HfO₂(1̄11) (monoclinic, clean surface), surface Hf atom (bonded to 6 O and H; 1.1 Å below the adsorbate-free surface's top heavy atom) beside intact adsorbed B2H6, adsorbate coverage of 0.76 per nm²
functional: HSE06 ΔSCF on r2SCAN+rVV10 geometries
remark: its lab check passed, but had no case like this; its calibration, in a metal, may not carry over; at best metastable, as a reacted form is lower; less sure for a transition metal in a compound
core-level Hf 4f7/2 binding energy (from the vacuum level of the adsorbate-free surface, calibrated to one measured line): 21.79 eV